DFT results

HISS gives Al on Zn's site near the interface of amorphous Al2O3 on amorphous InGaZn4O7 (6.7 Å into the amorphous InGaZn4O7 from interface 1) (remark: one site in one model; shallow levels aren't counted) a stable charge across the gap of amorphous InGaZn4O7 of 1 e.